Calculated properties

1. Ga$_2$MgN$_4$Si in No. 121, Tm on the Mg site (TmMg), at the chemical potential limit most favorable to the defect: r²SCAN with HSE06 band edges formation energy with Fermi level in mid gap 0.53 eV
2. Ba$_2$O$_6$SrTe in No. 148, Ba antisite on the Sr site (BaSr), at the chemical potential limit most favorable to the defect: r²SCAN with HSE06 band edges (remark: further charges may be stable) formation energy with Fermi level in mid gap 0.43 eV